- Cd2 Hg3 Mg1 S8 Zn2 (#5): HSE06 (remark: doubtful: it includes the strain energy of another functional's geometry) energy of mixing from CdHg2ZnS4 and CdMg2ZnS4 in the C2 structure -0.156 meV/atom